First-principles data

According to RPBE ΔSCF on r2SCAN+rVV10 geometries, a surface Ru atom (bonded to H and 9 Ru, and to Si of the adsorbate; 1.2 Å below the adsorbate-free surface's top heavy atom) beside reacted SiH3(NMe2) (split into C2H7NSi (on Ru) and 2 × H (on Ru)) on Ru(0001) with one hcp-bound O atom per four top-layer Ru atoms (2×2 periodicity) (coverage 0.99 per nm²) (remark: its lab check passed, but had no case like this; other products may be lower) has a Ru 3d5/2 core-electron binding energy (CEBE) from EF on a scale anchored to one measured line of 279.71 eV and a Ru 3d5/2 chemical shift referenced to the substrate's own Ru 3d5/2 line of -0.28 eV.